{"compound": "isolated Ti_ad on Cu(110) (biaxial tension, ε = 3%)", "method": "r2SCAN+rVV10", "remark": "the adatom is metastable, as it's lower once it enters or rearranges the surface", "energy change on exchange with a surface atom [eV]": -0.318}
{"compound": "isolated Ir adatom on Au(111) under 3% biaxial compressive strain", "method": "r2SCAN+rVV10", "remark": "functionals disagree on its spin", "energy change on exchange with a surface atom [eV]": -2.071}